At the ωB97X-D3(BJ) level, the product complex of the gas-phase silylation Sc(acac)3 + SiH4 → Sc(SiH3)(acac)2 + Hacac (singlet; Hacac: acetylacetone (enol), acac: acetylacetonate) shows an entropy at 298 K and 1 bar relative to the separated reactants of -124.1 J/(mol K) and a total Hirshfeld charge on the first reactant's atoms of 0.23 e.
At the ωB97X-D3(BJ) level, the product complex of the gas-phase abstraction Pt(CH3)3Cp + F → Pt(CH2)(CH3)2Cp + HF (doublet) shows an entropy at 298 K and 1 bar relative to the separated reactants of -115.7 J/(mol K), a total Hirshfeld charge on the first reactant's atoms of 0.26 e and a net spin population on the first reactant's atoms of 0.96.
According to ωB97X-D3(BJ), the reactant complex of the gas-phase ligand exchange SnCl2 + SiH(CH3)3 → SnHCl + SiCl(CH3)3 (singlet) has an entropy at 298 K and 1 bar relative to the separated reactants of -145.8 J/(mol K) and a total Hirshfeld charge on the first reactant's atoms of -0.10 e.
At the ωB97X-D3(BJ) level, the entrance complex for the Ga(C2H4)(C2H5)2 + CH4 abstraction channel of the gas-phase Ga(C2H5)3 + CH3 reaction (doublet) shows an entropy at 298 K and 1 bar relative to the separated reactants of -128.8 J/(mol K), a Ga-C distance (additional bond between the two reactants) of 2.55 Å, a Ga-C Mayer bond order (additional bond between the two reactants) of 0.30, a total Hirshfeld charge on the first reactant's atoms of -0.13 e and a net spin population on the first reactant's atoms of 0.17.
According to ωB97X-D3(BJ), the reactant complex of the gas-phase ligand exchange YCp3 + Al(CH3)3 → Y(CH3)Cp2 + Al(CH3)2Cp (singlet) has an entropy at 298 K and 1 bar relative to the separated reactants of -160.8 J/(mol K) and a total Hirshfeld charge on the first reactant's atoms of 0.26 e.
According to ωB97X-D3(BJ), the reactant complex of the gas-phase protolysis InClI2 + HI → InI3 + HCl (singlet) has an entropy at 298 K and 1 bar relative to the separated reactants of -117.5 J/(mol K) and a total Hirshfeld charge on the first reactant's atoms of -0.26 e.
According to ωB97X-D3(BJ), the reactant complex of the gas-phase abstraction Si(CH3)3(N(CH3)2) + O → Si(CH3)3(N(CH2)(CH3)) + OH (triplet) has an entropy at 298 K and 1 bar relative to the separated reactants of -115.6 J/(mol K), a N-O distance (additional bond between the two reactants) of 2.21 Å, a N-O Mayer bond order (additional bond between the two reactants) of 0.29, a total Hirshfeld charge on the first reactant's atoms of 0.15 e and a net spin population on the first reactant's atoms of 0.32.
According to ωB97X-D3(BJ), the reactant-side complex (gas-phase ligand exchange, MoBr4 + SiH2Cl2 → MoHBr3 + SiHBrCl2) (triplet) has an entropy at 298 K and 1 bar relative to the separated reactants of -149.2 J/(mol K), a Mo-Cl distance (additional bond between the two reactants) of 2.72 Å, a Mo-Cl Mayer bond order (additional bond between the two reactants) of 0.33, a total Hirshfeld charge on the first reactant's atoms of -0.12 e and a net spin population on the first reactant's atoms of 1.98.
According to ωB97X-D3(BJ), the encounter complex for gas-phase formation of Pt(N(CH3)2)F5 and SiH3F from PtF6 and SiH3N(CH3)2 by ligand exchange (triplet) has an entropy at 298 K and 1 bar relative to the separated reactants of -142.8 J/(mol K), a total Hirshfeld charge on the first reactant's atoms of -0.58 e and a net spin population on the first reactant's atoms of 1.02.
At the ωB97X-D3(BJ) level, an intermediate of the gas-phase ligand exchange Pt(CH3)2(cod) + SiH2Cl2 → PtH(CH3)(cod) + SiHCl2CH3 (singlet, whose only reacting bonds are the old Pt-C and the new Pt-H; cod: 1,5-cyclooctadiene) shows an entropy at 298 K and 1 bar relative to the separated reactants of -183.3 J/(mol K), a Pt-Si distance (additional bond between the two reactants) of 2.27 Å, a Pt-Si Mayer bond order (additional bond between the two reactants) of 0.88 and a total Hirshfeld charge on the first reactant's atoms of 0.23 e.